compound	system	functional	remark	NQCC C_Q for Ga-71 [MHz]	η (EFG)
amorphous InGaZnO4 of low density (5.53 g/cm³)	Ga atom (bonded to 4 O; 3.88 Å from the defect) at an O vacancy holding one H (charge +1; as H on metal; the missing O was bonded to 2 In and 1 Ga; nearest metals Ga at 2.0 Å, In at 2.1 Å, In at 2.7 Å, Ga at 3.0 Å and Zn at 3.3 Å)	r2SCAN	such values missed their lab check; a learned potential made the glass	-6.8	0.82